Computed values

With r²SCAN, we obtain for Zn2Y2Ca (space group Cmcm) an interband ε2 (3 eV) of 11 and an interband ε2 (5 eV) of 4.0.
With r2SCAN+U+rVV10 shifted to the HSE06 gap, we obtain for Ni(CH3O2N2)2·2H2O (space group C2/c) a refractive index at 589 nm (along b) of 1.53, a refractive index at 589 nm (perpendicular to the ab plane) of 1.63 and a refractive index at 589 nm (along a) of 1.70.
With r²SCAN, we obtain for CaMn2Ge2 (space group I4/mmm) an electrons per atom (filled shells, Mn 3d) of 5.6, a band centre from the Fermi level (filled shells, Mn 3d) of -3.23 eV, an electrons per atom (filled shells, Ge 4s) of 1.5, a band centre from the Fermi level (filled shells, Ge 4s) of -9.15 eV, an electrons per atom (filled shells, Ge 4p) of 3.7 and a band centre from the Fermi level (filled shells, Ge 4p) of -3.02 eV.
Calculations on Mn2VNb (space group Pmma) with r²SCAN yield a plasma frequency of 5.04 eV, a rms Fermi velocity of 4.53 ×10⁵ m/s, a resistivity times mean free path of 9.40 ×10⁻¹⁶ Ω m², a lowest plasma frequency of 4.36 eV, a highest plasma frequency of 5.47 eV and a resistivity times mean free path along best axis of 7.87 ×10⁻¹⁶ Ω m².